compound & symmetry & system & functional & volume [Å³/atom] \\
\hline
tetragonal La4PbSb2 & I-42d & +1.6% biaxial strain parallel to (001) & SevenNet-0 (machine-learned potential) & 34.1 \\